DFT results

SnGa₄In₃Ba₂ (P-4m2), neutral In_Ga (site 3 of 3), 30-atom simulation cell by HSE06 hybrid DFT => density of states within about 0.4 eV of the Fermi energy 0.288 states/eV per atom
Co₄Nb₃Ta (Pm) by r²SCAN+rVV10 => density of states within about 0.4 eV of the Fermi energy 0.668 states/eV per atom
Nb₃ZrCN₃ (P3m1), neutral Vac_C, 32-atom simulation cell by TM => density of states within about 0.4 eV of the Fermi energy 0.382 states/eV per atom
Al₄TaTi (Cmcm), Ag_Ti, substituted fraction x = 1/6 by r2SCAN meta-GGA => density of states within about 0.4 eV of the Fermi energy 0.398 states/eV per atom
Sn₂AlLa₉ (P4/mmm), As_Sn, substituted fraction x = 1/4 by r²SCAN+SOC => density of states within about 0.4 eV of the Fermi energy 1.134 states/eV per atom
IrRb₃O₄ (I4/mmm), Pt_Ir, substituted fraction x = 1/4 by DFT (PBEsol) => density of states within about 0.4 eV of the Fermi energy 0.405 states/eV per atom, spin polarisation near the Fermi level 82.98 %, maximum spin magnetic moment on a single atom 0.892 Bohr magnetons
Cu₇Ni₅ (P3m1) by r²SCAN-L => density of states within about 0.4 eV of the Fermi energy 0.829 states/eV per atom, spin polarisation near the Fermi level -43.79 %, maximum spin magnetic moment on a single atom 0.538 Bohr magnetons
Y2RuFe3 (P63/mmc) by MS1 => density of states within about 0.4 eV of the Fermi energy 0.863 states/eV per atom, spin polarisation near the Fermi level -19.17 %, maximum spin magnetic moment on a single atom 2.202 Bohr magnetons
Nb4InGaB2 (P-6m2), Ge substituting for Ga, 1 in 4 by r²SCAN+SOC => density of states within about 0.4 eV of the Fermi energy 0.330 states/eV per atom
AlCu₃ (P3m1), Ga_Al (site 1 of 2), x_Ga = 25% by DFT (PBEsol) (remark: doubtful: the k-mesh, or the interpolation on it, may be too coarse) => density of states within about 0.4 eV of the Fermi energy 0.301 states/eV per atom
Nb₂CSi (P6₃/mmc) by DFT (PBEsol) => density of states within about 0.4 eV of the Fermi energy 0.382 states/eV per atom
Cu₃GaOs₄La₂C₂ (I4mm) by HSE06 hybrid DFT => density of states within about 0.4 eV of the Fermi energy 0.423 states/eV per atom
W₃Ge (Pm-3n), neutral Vac_W, 32-atom simulation cell by r2SCAN meta-GGA => density of states within about 0.4 eV of the Fermi energy 0.438 states/eV per atom
Cr3Ge (Pm-3n) by r²SCAN+rVV10+SOC => density of states within about 0.4 eV of the Fermi energy 0.709 states/eV per atom
NiPt₆Mg₅ (Immm), neutral Vac_Mg (site 3 of 3), 36-atom simulation cell by r²SCAN+rVV10 => density of states within about 0.4 eV of the Fermi energy 0.499 states/eV per atom
InLiRu₄Nb₂ (P4/mmm) by DFT (PBEsol) => density of states within about 0.4 eV of the Fermi energy 0.763 states/eV per atom, ΔH_mix relative to NbRu₂Li (Fm-3m) and NbRu₂In (Fm-3m) 31.82 meV atom⁻¹
MoTaS₃Se (P3m1) by r²SCAN+SOC => density of states within about 0.4 eV of the Fermi energy 0.330 states/eV per atom
PtCo₇ (Immm) by r2SCAN meta-GGA => density of states within about 0.4 eV of the Fermi energy 0.849 states/eV per atom, spin polarisation near the Fermi level -70.61 %, maximum spin magnetic moment on a single atom 2.014 Bohr magnetons
AlIn₅N₃P₃ (P3m1) by r2SCAN meta-GGA => density of states within about 0.4 eV of the Fermi energy 0.055 states/eV per atom
Ge₂Te₃ (P-31m) by DFT-LDA => density of states within about 0.4 eV of the Fermi energy 0.399 states/eV per atom
In₅CaO₈ (F-43m) by DFT-LDA => density of states within about 0.4 eV of the Fermi energy 0.102 states/eV per atom
Al₂ZnPtCa (I4mm) by r²SCAN+D3(BJ)-ATM => density of states within about 0.4 eV of the Fermi energy 0.447 states/eV per atom
YPt4GaAl2 (R-3m), Si substituting for Ga, 1 in 4 by r²SCAN+rVV10 => density of states within about 0.4 eV of the Fermi energy 0.227 states/eV per atom
Al₅PtCo₂Ir₂ (C2/m), neutral Pt_Ir, 30-atom simulation cell by r2SCAN meta-GGA => density of states within about 0.4 eV of the Fermi energy 0.346 states/eV per atom
SnGeIn4Se8 (R3m) by r²SCAN+D3(BJ)-ATM+SOC => density of states within about 0.4 eV of the Fermi energy 0.226 states/eV per atom
Pd₅TiSb (P4/mmm), Cd_Sb, substituted fraction x = 1/4 by HISS => density of states within about 0.4 eV of the Fermi energy 0.276 states/eV per atom
L12 Co₃Ta (Pm-3m), Be_Co, x_Be = 16.7% by HSE03 => density of states within about 0.4 eV of the Fermi energy 0.305 states/eV per atom
Zr₇C₂N₅ (P-1) by HSE06 hybrid DFT => density of states within about 0.4 eV of the Fermi energy 0.249 states/eV per atom
Ag₃AuBa₈ (R-3m), neutral Au_Ag, 24-atom simulation cell by DFT (PBEsol) => density of states within about 0.4 eV of the Fermi energy 1.006 states/eV per atom
Cu₂UGe₂ (I4/mmm), Hf_U, substituted fraction x = 1/5 by r2SCAN meta-GGA => density of states within about 0.4 eV of the Fermi energy 0.464 states/eV per atom, spin polarisation near the Fermi level 51.42 %, net spin magnetisation per cell 11.24 Bohr magnetons, maximum spin magnetic moment on a single atom 2.516 Bohr magnetons
Sn₄AsTe₇ (P-3m1), S_Te (site 4 of 4), substituted fraction x = 1/21 by optB88-vdW => density of states within about 0.4 eV of the Fermi energy 0.433 states/eV per atom
ZrAgAl (P31m), neutral Zr-on-Al antisite, 27-atom cell by MS-B86bl => density of states within about 0.4 eV of the Fermi energy 0.711 states/eV per atom